* amorphous phase of In-Ga-Zn-O with 2:1:2 cation stoichiometry, O atom (bonded to 2 In, 1 Ga and 1 Zn; 3.74 Å from the defect) at an O vacancy holding two H (charge 0; as two H on metals; the missing O was bonded to 3 In and 1 Ga; nearest metals Ga at 1.9 Å, In at 2.3 Å, In at 2.6 Å, In at 2.6 Å and Ga at 3.3 Å): r2SCAN (remark: not checked against measurements; a learned potential made the glass; with the core hole its sign may differ) initial-state O 1s binding energy relative to the average for oxygen in the defect-free film 0.39 eV, change in the atom's initial-state O 1s binding energy on introducing the defect 0.01 eV
* amorphous phase of In-Ga-Zn-O with 4:2:3 cation stoichiometry, O atom (bonded to 3 In; 2.63 Å from the defect) at an O vacancy holding one H (charge +1; as H on metal; the missing O was bonded to 1 In, 1 Ga and 1 Zn; nearest metals Ga at 1.8 Å, In at 2.1 Å, Zn at 2.4 Å, In at 3.2 Å and Zn at 3.3 Å): r2SCAN (remark: not checked against measurements; a learned potential made the glass; without the cell's charged background, about 0.2 eV higher per unit of positive charge; with the core hole its sign may differ) initial-state O 1s binding energy relative to the average for oxygen in the defect-free film 0.28 eV, change in the atom's initial-state O 1s binding energy on introducing the defect 0.33 eV
* amorphous InGaZnO4 with a low mass density of 5.24 g cm⁻³, O atom (bonded to 1 In and 3 Zn; to 2 In and 2 Zn without the defect; 2.95 Å from the defect) at interstitial H (charge -1; as H on metal; nearest metals Zn at 1.7 Å, Zn at 1.8 Å, Ga at 3.3 Å, In at 3.5 Å and In at 3.6 Å): r2SCAN (remark: not checked against measurements; a learned potential made the glass; usually not the lowest form at this charge; includes a lasting rearrangement of the glass; without the cell's charged background, about 0.2 eV higher per unit of positive charge; with the core hole its sign may differ) initial-state O 1s binding energy relative to the average for oxygen in the defect-free film -0.14 eV, change in the atom's initial-state O 1s binding energy on introducing the defect 0.18 eV
* amorphous phase of In-Ga-Zn-O with 1:3:2 cation stoichiometry, O atom (bonded to 1 In, 1 Ga and 2 Zn; 3.46 Å from the defect) at interstitial H (charge -1; as a hydroxyl; nearest metals Zn at 2.5 Å, In at 2.7 Å, Ga at 2.8 Å, In at 2.8 Å and In at 3.0 Å): r2SCAN (remark: not checked against measurements; a learned potential made the glass; metals trap two of the electrons, and in HSE06 such forms are almost never as stable as charge +1; includes a lasting rearrangement of the glass; without the cell's charged background, about 0.2 eV higher per unit of positive charge; with the core hole its sign may differ) initial-state O 1s binding energy relative to the average for oxygen in the defect-free film 0.50 eV, change in the atom's initial-state O 1s binding energy on introducing the defect -0.07 eV
* amorphous In2O3, O atom (bonded to 4 In; 3.23 Å from the defect) at an O vacancy holding two H (charge 0; as two H on metals; the missing O was bonded to 4 In; nearest metals In at 2.0 Å, In at 2.1 Å, In at 2.9 Å, In at 3.2 Å and In at 3.6 Å): r2SCAN (remark: not checked against measurements; a learned potential made the glass; the structure isn't a minimum in HSE06; with the core hole its sign may differ) initial-state O 1s binding energy relative to the average for oxygen in the defect-free film 0.71 eV, change in the atom's initial-state O 1s binding energy on introducing the defect 0.18 eV
* amorphous phase of In-Ga-Zn-O with 2:2:1 cation stoichiometry, O atom (bonded to 1 In, 1 Ga and 2 Zn; 3.01 Å from the defect) at interstitial H (charge -1; as H on metal; nearest metals Zn at 1.6 Å, In at 1.9 Å, In at 3.0 Å, Zn at 3.3 Å and Zn at 3.3 Å): r2SCAN (remark: not checked against measurements; a learned potential made the glass; usually not the lowest form at this charge; includes a lasting rearrangement of the glass; without the cell's charged background, about 0.2 eV higher per unit of positive charge; with the core hole its sign may differ) initial-state O 1s binding energy relative to the average for oxygen in the defect-free film 0.70 eV, change in the atom's initial-state O 1s binding energy on introducing the defect 0.04 eV
* amorphous phase of In-Ga-Zn-O with 2:1:1 cation stoichiometry, O atom (neighbours Ga at 2.00 Å (which has 5 O), In at 2.06 Å (4 O), In at 2.27 Å (5 O), In at 2.31 Å (3 O); 2.82 Å from the defect) at an O vacancy holding one H (charge -1; as H on metal; the missing O was bonded to 4 In; nearest metals In at 1.9 Å, In at 2.4 Å, In at 2.7 Å, In at 2.9 Å and In at 3.5 Å): r2SCAN (remark: not checked against measurements; a learned potential made the glass; it may ionize in a larger cell; metals trap two of the electrons, and in HSE06 such forms are almost never as stable as charge +1; without the cell's charged background, about 0.2 eV higher per unit of positive charge; with the core hole its sign may differ) initial-state O 1s binding energy relative to the average for oxygen in the defect-free film 0.57 eV, change in the atom's initial-state O 1s binding energy on introducing the defect 0.49 eV
* amorphous phase of In-Ga-Zn-O with 1:1:2 cation stoichiometry, O atom (bonded to 1 In, 2 Ga and 1 Zn; 3.45 Å from the defect) at interstitial H (charge +1; as a hydroxyl; nearest metals Ga at 2.5 Å, Zn at 2.6 Å, Zn at 2.6 Å, Ga at 2.7 Å and In at 2.7 Å): r2SCAN (remark: not checked against measurements; a learned potential made the glass; without the cell's charged background, about 0.2 eV higher per unit of positive charge; with the core hole its sign may differ) initial-state O 1s binding energy relative to the average for oxygen in the defect-free film 0.35 eV, change in the atom's initial-state O 1s binding energy on introducing the defect 0.02 eV
* amorphous phase of In-Ga-Zn-O with 1:1:4 cation stoichiometry, O atom (bonded to 1 Ga and 2 Zn; 2.03 Å from the defect) at an O vacancy (charge +2; the missing O was bonded to 1 Ga and 3 Zn; nearest metals Zn at 2.2 Å, Zn at 2.4 Å, Ga at 2.4 Å, Zn at 2.6 Å and Ga at 3.1 Å): r2SCAN (remark: not checked against measurements; a learned potential made the glass; without the cell's charged background, about 0.2 eV higher per unit of positive charge; with the core hole its sign may differ) initial-state O 1s binding energy relative to the average for oxygen in the defect-free film 0.09 eV, change in the atom's initial-state O 1s binding energy on introducing the defect 0.43 eV
* amorphous phase of In-Ga-Zn-O with 5:1:3 cation stoichiometry, O atom (bonded to 2 In and 1 Ga; 3.14 Å from the defect) at interstitial H (charge -1; as H on metal; nearest metals In at 1.8 Å, Zn at 1.9 Å, In at 2.3 Å, Ga at 2.5 Å and Zn at 3.4 Å): r2SCAN (remark: not checked against measurements; a learned potential made the glass; usually not the lowest form at this charge; without the cell's charged background, about 0.2 eV higher per unit of positive charge; with the core hole its sign may differ) initial-state O 1s binding energy relative to the average for oxygen in the defect-free film 0.14 eV, change in the atom's initial-state O 1s binding energy on introducing the defect -0.07 eV
* amorphous In-Ga-O with In:Ga = 2:1, O atom (bonded to 3 In and 1 Ga; 2.58 Å from the defect) at interstitial H (charge -1; as a hydroxyl; nearest metals In at 2.4 Å, In at 2.5 Å, In at 2.6 Å, Ga at 2.8 Å and In at 3.1 Å): r2SCAN (remark: not checked against measurements; a learned potential made the glass; the structure isn't a minimum in HSE06; it may ionize in a larger cell; metals trap two of the electrons, and in HSE06 such forms are almost never as stable as charge +1; without the cell's charged background, about 0.2 eV higher per unit of positive charge; with the core hole its sign may differ) initial-state O 1s binding energy relative to the average for oxygen in the defect-free film -0.23 eV, change in the atom's initial-state O 1s binding energy on introducing the defect -0.31 eV
* amorphous In-Ga-Zn oxide (In:Ga:Zn = 2:3:1), O atom (bonded to 4 In; 3.71 Å from the defect) at interstitial H (charge +1; as a hydroxyl; nearest metals In at 2.7 Å, In at 2.8 Å, In at 2.9 Å, In at 2.9 Å and In at 3.0 Å): r2SCAN (remark: not checked against measurements; a learned potential made the glass; without the cell's charged background, about 0.2 eV higher per unit of positive charge; with the core hole its sign may differ) initial-state O 1s binding energy relative to the average for oxygen in the defect-free film -0.17 eV, change in the atom's initial-state O 1s binding energy on introducing the defect 0.25 eV